With HISS + transition-state theory with a kT/h prefactor, we obtain for nitrogen vacancy (V_N) in the vicinity of the Al$_2$O$_3$/Al$_{0.25}$Ga$_{0.75}$N(0001) interface (4.0 Å into the Al0.25Ga0.75N from interface 1, the Ga face, (0001), of Al0.25Ga0.75N against Al2O3, total charge +1, reaction: the N vacancy + H2 → 2 H on its cations) (remark: one path at one site in one model; the H2 is bound to the site; not checked against measurements) a log10 of the backward rate constant in s⁻¹, including ZPE correction, at 125 °C of -13.3 and a log10 of the backward rate constant in s⁻¹, including ZPE correction, at 400 °C of -2.4.